{"formula": "L12 Ni₃Si", "case": "uniaxial [110] strain of -1%", "xc": "HSE03", "calculated band gap [eV]": 0.0, "measured": "unstrained Ni3Si (Pm-3m): band gap 0 eV (metallic, no gap)"}
{"formula": "NbMoVS₆", "sg": "Cm, monoclinic", "case": "(001) plane strained biaxially by +2%", "xc": "r²SCAN+D3(BJ)", "length of lattice vector a [Å]": 17.05, "lattice parameter b [Å]": 3.288, "lattice parameter c [Å]": 6.246, "mass per unit volume [g/cm3]": 4.305, "mean nearest-neighbor separation [Å]": 2.387, "shortest Nb–X distance (X in the first shell) [Å]": 2.449}
{"formula": "CsIrS2", "sg": "P-3m1", "xc": "PET-MAD-S 1.6 (machine-learned potential)", "remark": "without LO-TO splitting", "highest Γ-point phonon frequency [cm^-1]": 323}
{"formula": "ordered Ba₀.₅Sr₀.₅GaGe", "sg": "P4mm, tetragonal", "xc": "HSE", "cell volume per atom [Å3/atom]": 28}
{"formula": "Zn₃Pb₂S₃Se₂", "sg": "R3m, rhombohedral", "xc": "vdW-DF3-opt2", "cell volume per atom [Å3/atom]": 26}
{"formula": "ZnAg₂CdBa", "sg": "F222, orthorhombic", "xc": "GGA-PBEsol", "remark": "doubtful: it relaxed to a cell whose proportions differ from the given one's by over 8%; without LO-TO splitting", "highest Γ-point phonon frequency [cm^-1]": 145}
{"formula": "In₃MgSr₂", "sg": "Cm, monoclinic", "xc": "HSE", "DOS within ~0.2 eV of EF [states/eV per atom]": 0.338}
{"formula": "NbHf₂Si", "sg": "P4/mmm, tetragonal", "xc": "rSCAN", "formation energy from the elements [eV per atom]": -0.4}